Calculated properties

With r2SCAN+rVV10, we obtain for one Kr atom in bond-switch-generated a-SiO2 of normal density (lowest-energy interstitial site of one cell, centre 3.25 Å from the nearest pristine host atom, shortest contact with the host Kr···O 3.27 Å) (remark: not checked against measurements; the glass is a bond-switching model) an insertion energy (from the gas phase, negative when bound) of -0.32 eV and a ZPE correction to E_sol of 0.01 eV.